Calculated properties

Task: estimate the r2SCAN-D4//PBE0-D3(BJ) result for the gas-phase reaction WF6(SMe2) → WF6 + Me2S (remark: this method missed its lab check).
Answer: bond dissociation enthalpy at 298 K 22.2 kJ mol⁻¹

Task: estimate the ωB97M-V//PBE0-D3(BJ) result for the gas-phase reaction BiCl2(OH) → BiCl2 + OH (remark: not checked against measurements).
Answer: bond dissociation enthalpy at 298 K 300.1 kJ mol⁻¹, reaction Gibbs free energy at 298 K and 1 bar 257 kJ mol⁻¹, reaction Gibbs free energy at 500 K and 1 bar 227 kJ mol⁻¹ and reaction Gibbs free energy at 700 K and 1 bar 198 kJ mol⁻¹

Q: What does ωB97M(2)//PBE0-D3(BJ) give for the gas-phase reaction SiF3(O2CH) → SiF3 + O2CH (remark: not checked against measurements)?
A: The bond dissociation enthalpy at 298 K is 525.4 kJ mol⁻¹.

Q: What does ωB97M-V//PBE0-D3(BJ) give for the gas-phase reaction Hf(NMe2)2(OH)2 → Hf(NMe2)2(OH) + OH (remark: not checked against measurements)?
A: The bond dissociation enthalpy at 298 K is 550.6 kJ mol⁻¹, the reaction Gibbs free energy at 298 K and 1 bar is 508 kJ mol⁻¹, the reaction Gibbs free energy at 500 K and 1 bar is 479 kJ mol⁻¹ and the reaction Gibbs free energy at 700 K and 1 bar is 451 kJ mol⁻¹.

Task: estimate the PBE0-D3(BJ) result for the gas-phase reaction Y(OiPr)3 → Y(OiPr)2 + OiPr (remark: not checked against measurements).
Answer: bond dissociation enthalpy at 298 K 439.7 kJ mol⁻¹ and reaction entropy change at 298 K, 1 bar 162 J/(mol K)

Q: What does ωB97M-V//PBE0-D3(BJ) give for the gas-phase reaction AgCl → Ag + Cl?
A: The bond dissociation enthalpy at 298 K is 326.7 kJ mol⁻¹, the reaction Gibbs free energy at 298 K and 1 bar is 299 kJ mol⁻¹, the reaction Gibbs free energy at 500 K and 1 bar is 280 kJ mol⁻¹ and the reaction Gibbs free energy at 700 K and 1 bar is 261 kJ mol⁻¹.

Task: estimate the ωB97M-V//PBE0-D3(BJ) result for the gas-phase reaction GeMe3F → GeMe3 + F.
Answer: bond dissociation enthalpy at 298 K 559.3 kJ mol⁻¹, reaction Gibbs free energy at 298 K and 1 bar 517 kJ mol⁻¹, reaction Gibbs free energy at 500 K and 1 bar 488 kJ mol⁻¹ and reaction Gibbs free energy at 700 K and 1 bar 459 kJ mol⁻¹

Task: estimate the CCSD(T)//PBE0-D3(BJ) result for the gas-phase reaction IrCp(CO)(CNMe) → IrCp(CNMe) + CO (CNMe: methyl isocyanide) (remark: not checked against measurements; a ground state's spin is unsure).
Answer: bond dissociation enthalpy at 298 K 289.0 kJ mol⁻¹

Task: estimate the CCSD(T)//PBE0-D3(BJ) result for the gas-phase reaction MgCl(OH) → MgCl + OH (remark: not checked against measurements).
Answer: bond dissociation enthalpy at 298 K 453.1 kJ mol⁻¹

Q: What does r2SCAN-D4//PBE0-D3(BJ) give for the gas-phase reaction GeMe3(StBu) → GeMe3 + StBu (remark: not checked against measurements)?
A: The bond dissociation enthalpy at 298 K is 314.4 kJ mol⁻¹.

Task: estimate the PBE0-D3(BJ) result for the gas-phase reaction AsH2(NCO) → AsH2 + NCO (remark: not checked against measurements).
Answer: bond dissociation enthalpy at 298 K 309.4 kJ mol⁻¹ and reaction entropy change at 298 K, 1 bar 148 J/(mol K)

Q: What does ωB97M(2)//PBE0-D3(BJ) give for the gas-phase reaction Sc(OMe)3 → Sc(OMe)2 + OMe (remark: not checked against measurements)?
A: The bond dissociation enthalpy at 298 K is 466.9 kJ mol⁻¹.

Q: What does PBE0-D3(BJ) give for the gas-phase reaction WH6 → WH5 + H (remark: not checked against measurements)?
A: The bond dissociation enthalpy at 298 K is 264.0 kJ mol⁻¹ and the reaction entropy change at 298 K, 1 bar is 131 J/(mol K).

Task: estimate the ωB97M(2)//PBE0-D3(BJ) result for the gas-phase reaction Fe(C2Me2)(CO)4 → Fe(C2Me2)(CO)3 + CO (C2Me2: 2-butyne) (remark: this method missed its lab check).
Answer: bond dissociation enthalpy at 298 K 95.7 kJ mol⁻¹

Task: estimate the r2SCAN-D4//PBE0-D3(BJ) result for the gas-phase reaction YCp2(NCO) → YCp2 + NCO (remark: not checked against measurements).
Answer: bond dissociation enthalpy at 298 K 518.5 kJ mol⁻¹

Task: estimate the CCSD(T)//PBE0-D3(BJ) result for the gas-phase reaction SnH3Cl → SnH2Cl + H.
Answer: bond dissociation enthalpy at 298 K 314.4 kJ mol⁻¹